DFT results

- zinc-blende BeS (F-43m): AM05 compression modulus 94 GPa; vs observed: bulk modulus = 105 GPa
- TaMoN<sub>2</sub> (P-6m2): PET-OMAD-S (machine-learned potential) compression modulus 335 GPa
- InAlO<sub>3</sub> (R3m), biaxially strained by +2.4% in the (0001) plane, cell otherwise fixed: GGA-PBEsol (remark: doubtful) reciprocal of the direction-averaged inverse hole effective mass 1.662 m_0
- rock-salt HfC: GGA-PBEsol (remark: without LO-TO splitting) maximum zone-center phonon frequency (no LO-TO splitting) 452 cm-1